Computed values

We ran HSEsol on Mg2NaKSi4O10F2 (C2/m, #12) (-3% [100] uniaxial strain) and found that its theoretical band gap is 7.18 eV.

We ran TM on MgZr3C (Pm-3m) and found that its theoretical band gap is 0.00 eV.

When LiKO (Cmce, #64) is calculated with GW (G₀W₀@PBEsol), the theoretical band gap is 4.60 eV.

We ran HSE06 on cadmium aluminum sulfide (CdAl2S4) (I-4, #82) (lattice fixed to that of CdAl2Se4) and found that its theoretical band gap is 3.25 eV. As measured, unstrained CdAl2S4 (tetragonal, I-4) has a band gap of 4.2 eV (approximate).

When Au2AgCu (P4/mmm) is calculated with HSE12s, the theoretical band gap is 0.00 eV.

We ran HSE06 on Ca2MgN2 (C2/m) and found that its theoretical band gap is 1.15 eV.

We ran WC on GaRh2Ta (I4/mmm, #139) (lattice fixed to that of HfRh2Ga) and found that its theoretical band gap is 0.00 eV.

We ran HSE06 on NiAs-type IrSb (ε = +3.6% along [1-100], all other strain components zero) and found that its theoretical band gap is 0.00 eV.

We ran HSE06 on Ga3CuP2Se2 (P-4m2, #115) and found that its theoretical band gap is 1.54 eV.

We ran HSE06 on AgV5 (P2/m, #10) and found that its theoretical band gap is 0.00 eV.

We ran TM on Al2Ca2Se5 (P-3m1, #164) and found that its theoretical band gap is 1.11 eV.

When CdCu2GeS2Te2 (Fmm2, #42) is calculated with LAK, the theoretical band gap is 0.41 eV.

We ran PBEsol on InAg2Cu2 (Cm, #8) and found that its theoretical band gap is 0.00 eV.

We ran r2SCAN+D3(BJ) on vanadium(V) fluoride (VF5) (Cc, #9) (pressure: 2 GPa) and found that its theoretical band gap is 3.75 eV.

We ran r²SCAN on FeZr2Ge (P2_1/m, #11) and found that its theoretical band gap is 0.00 eV.

We ran optB88-vdW on NiCu2Y6Mg3 (Cmmm, #65) (+0.5% isotropic strain within the (010) plane) and found that its theoretical band gap is 0.00 eV.